Q: What does r2SCAN+rVV10 give for Rb2BiScTe4 (#10)?
A: The electron mass parallel to the b-axis is 0.37 mₑ, the electron mass 2° off the [101] direction is 1.4 mₑ and the electron mass 9° off the [10−1] direction is 16 mₑ.

Q: What does DFT (r2SCAN) give for Y3Mg2Pd2CuAl (Amm2)?
A: The ρλ figure of merit along the worst transport axis is 29.8 ×10⁻¹⁶ Ω m².